| compound | space group | system | method | remark | result |
|---|---|---|---|---|---|
| freestanding HfO₂ membrane with (001) faces and 6 cation layers, derived from the centrosymmetric Pbcn polymorph | - | indexing cell 4.9 Å × 5.7 Å × 5.2 Å, H₂O uptake of 1 per 28 Å² per side | r2SCAN+rVV10 | this method missed its lab check | E_surf (mean of both faces, relative to the crystal and free H2O at 0 K) 0.90 J/m^2; E_ads per H₂O on the clean slab (negative if exothermic) -1.957 eV |
| SiTi | Pnma, #62 | (110) face, outer planes as cut: Ti/Ti/Si/Si at depths of 0.0/0.5/0.9/1.2 Å, axes: 6.5 × 3.6 × 5.0 Å | RPBE//rev-vdW-DF2 | not checked against measurements | E_surf (at mid-range chemical potentials) 2.12 J/m^2 |
| VSi2 | P6222 | (11-20) surface, outer planes as cut: V2Si2/Si2/VSi2/V2Si4 at depths of 0.0/0.1/1.2/2.3 Å | rev-vdW-DF2 | not checked against measurements | E_surf 2.25 J/m^2 |
| a free-standing (111) film of 2 cation layers cut from polar orthorhombic (Pca21) ZrO2 | - | polar axis c, with 1 × (F⁻ added on the positive face and O replaced by F on the negative face) per 46 Å² cell | HSE06 on r2SCAN+rVV10 geometries | not checked against measurements | E_surf (mean of both faces, relative to the crystal and free HF and H2O at 0 K) 0.69 J/m^2; total energy referenced to the monoclinic (P21/c) bulk crystal and isolated HF and H₂O at T = 0 K 555.4 meV per cation; bulk energy difference ΔE, parent phase minus monoclinic (P21/c) phase 62.7 meV per cation; reaction energy per pair of surface charges added to the bare film, consuming HF and releasing H₂O (negative = favorable) -2.517 eV; vacuum level difference between the polar faces (positive minus negative) 0.63 eV; ionisation potential shift relative to the clean slab (measured from the bulk valence band maximum, averaged over the two faces) 0.24 eV |
| unsupported 8-cation-layer (110) slab cleaved from ferroelectric o-Hf₀.₅Zr₀.₅O₂ (Pca21) | - | polar c axis, alternating Hf and Zr planes, under +3% biaxial strain, clean surfaces | r2SCAN+rVV10 | not checked against measurements | E_surf (mean of both faces, relative to the equally strained crystal) 1.80 J/m^2; total energy minus that of the strain-free bulk P21/c structure 664.8 meV per cation; total energy of the uncleaved crystal at matching strain relative to that of undeformed monoclinic bulk (space group P21/c) 116.9 meV per cation; absolute difference in E_vac between the top and bottom surfaces 0.00 eV |
| unsupported (0001) slab of corundum-type α-Al₂O₃ (space group R3̄c) containing 4 cation layers | - | indices based on a 4.8 × 4.8 × 13.0 Å unit cell, bare surfaces | r2SCAN on r2SCAN+rVV10 geometries | not checked against measurements | E_surf (mean of both faces) 1.92 J/m^2; energy relative to the bulk α (corundum, R-3c) phase 586.0 meV per cation; absolute difference in E_vac between the top and bottom surfaces 0.00 eV |
| free-standing wurtzite (P6_3mc) ZnO(101̄0) slab with 6 cation layers | - | 2×1 surface unit cell, area 34 Å², HF adsorbed on both sides, 3 on each | PBEsol on r2SCAN+rVV10 geometries | not checked against measurements | E_surf (mean of both faces, relative to the crystal and free HF at 0 K) -0.70 J/m^2; energy relative to bulk wurtzite (P63mc) and isolated HF at 0 K -122.1 meV per cation; E_ads per HF on the clean slab (negative if exothermic) -1.187 eV |
| MoSi₂ | I4/mmm, #139 | (103) face, axes: 3.2 × 3.2 × 7.9 Å | rev-vdW-DF2 | not checked against measurements | E_surf 2.47 J/m^2 |